[DFT-r2SCAN] PrFe2Si2 [#139], (001) face: r²SCAN adsorption energy E_ads of molecularly adsorbed NH3 = -0.72 eV